monolayer GaTe on TiC(100)
functional: r2SCAN+rVV10
energy per unit area to separate the interface into unrelaxed slabs: 0.353 J m-2
vertical distance between the monolayer and the surface: 3.397 Å
WF of the contact: 4.679 eV
ΔE_vac on adding the sheet: -0.239 eV